{"compound": "S at the Σ7 (321)[-111] symmetric tilt grain boundary in bcc Mo", "system": "one solute per 0.93 nm² of GB, occupying the Mo site that is most compressed", "method": "r2SCAN meta-GGA", "remark": "this method missed its lab check", "segregation energy from a substitutional site in bulk Mo (negative if bound) [eV]": -2.02}